Simulation summary

compound & space group & system & functional & remark & result \\
\hline
orthorhombic CoFe$_{3}$Mn(010) slab & Cmmm & 9.9 Å thick & DFT-HSE06 & - & theoretical band gap E$_{g}$ 0.00 eV \\
monoclinic NiPt$_{2}$Ti$_{2}$ZrGe$_{3}$ & Cm & - & r2SCAN+rVV10 & - & m$_{h}$* (harmonic average over directions) 0.602 m_e; formation energy referenced to the Imm2 phases of Ti$_{3}$Pt$_{2}$NiGe$_{3}$ and Zr$_{3}$Pt$_{2}$NiGe$_{3}$ 15.12 meV/atom \\
rhombohedral AgPdPtB & R3m & neutral point defect Pd$_{\mathrm{Ag}}$, 28-atom cell, chemical potentials of the pure elements & DFT-HSE06 & doubtful: it includes the strain energy of another functional's geometry & ΔE$_{f}$ 0.14 eV \\
rhombohedral Al$_{4}$Rh$_{3}$(0001) slab & R$\bar{3}$m & 13.4 Å thick & WC & doubtful: it includes the strain energy of another functional's geometry & surface energy γ 1.61 J/m2 \\
hexagonal Zr$_{5}$Ge$_{4}$ & P6$_{3}$/mcm & point defect Mo$_{\mathrm{Zr}}$ (8-fold site), substitution level 1/20 & DFT (LDA) & doubtful: it includes the strain energy of another functional's geometry & ΔE$_{sub}$ 0.95 eV \\
rhombohedral Zn$_{2}$Cd$_{3}$MgO$_{6}$ & R3 & neutral point defect v$_{\mathrm{O}}$ (site 4 of 4), 24 atoms/cell & PBEsol+D3(BJ) & - & theoretical largest gap near E$_{F}$ 0.820 eV; theoretical energy gap between occupied and unoccupied states 0.820 eV \\
trigonal Ge$_{2}$Si(10$\bar{1}$0) slab & P$\bar{3}$m1 & slab thickness 3.4 Å, H-passivated & DFT-HSE06 & - & theoretical band gap E$_{g}$ 3.08 eV \\
La2Ni2Ga & Cmmm & - & DFT-r2SCAN & - & density of states N(E) averaged over approximately E$_{F}$ ± 0.2 eV 0.666 states/eV per atom \\
AgBSe2 & - & Al substituting for B in a sheet, 1 in 8 & r2SCAN+D3(BJ) & doubtful & ionization potential 5.73 eV \\
Cd5HgSe5Te & Cm & neutral Se vacancy (site 5 of 5), 36-atom cell & DFT-HSE06 & - & theoretical largest gap near E$_{F}$ 1.573 eV; theoretical energy gap between occupied and unoccupied states 1.573 eV \\
hexagonal AlNbZrC(11$\bar{2}$0) slab & P$\bar{6}$m2 & 7.9 Å thick & DFT (LDA) & - & E$_{vac}$ − E$_{F}$ 3.11 eV \\
SrIr2In2 & P4/nmm & (100) surface, 6.7 Å film & DFT-PBEsol & - & E$_{vac}$ − E$_{F}$ 3.69 eV \\
Hf3Ni4Si4 & Immm & neutral Hf vacancy (12-fold site), 33-atom cell & DFT (LDA) & - & density of states N(E) averaged over approximately E$_{F}$ ± 0.4 eV 0.507 states/eV per atom \\
monoclinic AuLaS$_{2}$(010) slab & C2/m & 6.9 Å thick & r2SCAN+D3(BJ) & - & surface energy γ 0.70 J/m2 \\
orthorhombic TiZr$_{3}$N$_{4}$ & Cmmm & - & DFT (LDA) & - & density of states N(E) averaged over approximately E$_{F}$ ± 0.4 eV 0.370 states/eV per atom \\
orthorhombic In$_{4}$Ni$_{2}$MgCa & Amm2 & - & N12 & doubtful: it includes the strain energy of another functional's geometry & E$_{form}$ -0.27 eV atom⁻¹ \\